DFT results

- amorphous SiO$_{2}$ surface with 4.1 OH nm⁻², etch step (*O)2Si(OH)2 + H2O(g) + H2O(g) → (*O)Si(OH)3 + *OH + H2O(g) (H2O breaking the Si-O back bond, with a second H2O as the proton's relay), starting geometry around one Si atom: Si-O bonds of 1.60, 1.63, 1.64 and 1.64 Å, in a cell of 1.45 nm²: transition-state theory on HSE06-D3(BJ)//r2SCAN+rVV10 (remark: r2SCAN+rVV10 missed its lab check on barriers; a higher saddle may lie on the way; one patch of a glass that a learned potential made; one site of one small amorphous model; the surface is metastable, as it has a lower form) common logarithm of the elementary-step rate constant in s⁻¹ at 25 °C, referenced to the adsorbed state -10.9, common logarithm of the elementary-step rate constant in s⁻¹ at 250 °C, referenced to the adsorbed state -2.1, common logarithm of the elementary-step rate constant in s⁻¹ at 600 °C, referenced to the adsorbed state 2.5
- otherwise H-terminated Si(110), reaction SiHCl3(g) → SiHCl2* + Cl* (dissociative adsorption; SiHCl2 goes to the Ge atom and Cl to the Si atom) at two bonded surface atoms (bare Si and bare Ge), surface cell area 1.25 nm²: transition-state theory on HSE06-D3(BJ)//r2SCAN+rVV10 with a CCSD(T) cluster correction (remark: r2SCAN+rVV10 missed its lab check on barriers) log k (base 10, s⁻¹) referenced to the adsorbed state, T = 800 °C 9.9, log k (base 10, s⁻¹) referenced to the adsorbed state, T = 1000 °C 10.1